Simulation summary

We ran PBEsol on Mn4SnSb3 (space group P-6m2) and found that its DOS within ~0.4 eV of E_F is 0.774 states/eV per atom, its spin polarization near E_F is -31.04 % and its maximum local spin moment is 2.942 Bohr magnetons. When Pt₂Pd₃Zn₂ (space group C2/m) is calculated with PBEsol, the θ_D from elastic constants is 275.8 K. We ran HSE06 on Ta₃Zn₂N(0 0 1) surface (space group P4₁32) (3.5 Å slab) and found that its calculated energy gap is 0.00 eV. When a neutral vacant Cl site in NaGeCl₃ (space group R3c) (30-atom cell, chemical potentials of the pure elements) is calculated with HSE06 (remark: doubtful: it includes the strain energy of another functional's geometry), the formation energy E_f is 3.07 eV.